{"formula": "Ba2CuO3", "sg": "Immm", "case": "Se substituting for O (next to 1 Cu), 1 in 15", "xc": "r²SCAN+D3(BJ)-ATM", "density of states N(E) averaged over approximately E_F ± 0.4 eV [states/eV per atom]": 0.123}
{"formula": "ordered Mg₀.₅Zn₀.₅Sc", "sg": "P4mm", "xc": "mBEEF", "density of states N(E) averaged over approximately E_F ± 0.4 eV [states/eV per atom]": 0.897}
{"formula": "CrB-type ZrAl", "sg": "Cmcm", "case": "Ta substituting for Zr, 1 in 12", "xc": "HSE06", "density of states N(E) averaged over approximately E_F ± 0.4 eV [states/eV per atom]": 0.468}
{"formula": "TiIrSi", "sg": "P31m", "case": "neutral Ti-on-Ir antisite, 27-atom cell", "xc": "r2SCAN", "remark": "doubtful: the average over energy may be far from the value at the Fermi level itself, and can even change the other way", "density of states N(E) averaged over approximately E_F ± 0.4 eV [states/eV per atom]": 0.548}
{"formula": "Hf3C2Si", "sg": "P63/mmc", "case": "Mo substituting for Hf (3-fold site), 1 in 18", "xc": "r²SCAN+D3(BJ)", "density of states N(E) averaged over approximately E_F ± 0.4 eV [states/eV per atom]": 0.273}
{"formula": "Co7Ga", "sg": "Fm-3m", "case": "neutral Co vacancy (next to 10 Co and 2 Ga), 32-atom cell", "xc": "r2SCAN", "density of states N(E) averaged over approximately E_F ± 0.4 eV [states/eV per atom]": 0.812, "spin polarization around the Fermi energy [%]": -65.18, "total magnetic moment per cell [μ_B]": 46.73, "maximum local spin moment [μ_B]": 1.988}
{"formula": "ZrAgZn₂", "sg": "P4/mmm", "xc": "HSE03", "density of states N(E) averaged over approximately E_F ± 0.4 eV [states/eV per atom]": 0.474}
{"formula": "NbNiSn", "sg": "P6₃/mmc", "case": "substitutional In impurity at the Sn site, 1 in 12", "xc": "PBEsol", "density of states N(E) averaged over approximately E_F ± 0.4 eV [states/eV per atom]": 0.860}
{"formula": "Ca₆IrAg₅", "sg": "C2/m", "xc": "HISS", "density of states N(E) averaged over approximately E_F ± 0.4 eV [states/eV per atom]": 0.433}
{"formula": "Ag₃Cu₂", "sg": "I4/mmm", "xc": "r2SCAN", "remark": "doubtful", "density of states N(E) averaged over approximately E_F ± 0.4 eV [states/eV per atom]": 0.238}
{"formula": "ordered SnPtS₁.₅Se₂.₅", "sg": "P3m1", "case": "substitutional In impurity at the Pt site (next to 6 Se), 1 in 6", "xc": "mTASK", "density of states N(E) averaged over approximately E_F ± 0.4 eV [states/eV per atom]": 0.150}
{"formula": "Ti9MnGe7", "sg": "P3", "case": "close pair", "xc": "PBEsol", "density of states N(E) averaged over approximately E_F ± 0.4 eV [states/eV per atom]": 0.697, "spin polarization around the Fermi energy [%]": 5.87, "total magnetic moment per cell [μ_B]": 3.125, "maximum local spin moment [μ_B]": 2.335, "energy change ΔE on forming the pair from isolated defects [eV]": 0.127}
{"formula": "Pd7In", "sg": "Fm-3m", "xc": "HSE06", "density of states N(E) averaged over approximately E_F ± 0.4 eV [states/eV per atom]": 0.911}
{"formula": "V₈Ga₂C₃N₃", "sg": "P3̄m1", "xc": "r²SCAN+rVV10", "density of states N(E) averaged over approximately E_F ± 0.4 eV [states/eV per atom]": 0.605}
{"formula": "ordered Hf₀.₆Zr₀.₄N", "sg": "Cm", "case": "neutral vacancy on the N sublattice (site 3 of 5), 30-atom cell", "xc": "r²SCAN+SOC", "density of states N(E) averaged over approximately E_F ± 0.4 eV [states/eV per atom]": 0.333}
{"formula": "Sr2Ca2Pt2Pd", "sg": "R3m", "xc": "LDA", "density of states N(E) averaged over approximately E_F ± 0.4 eV [states/eV per atom]": 0.327}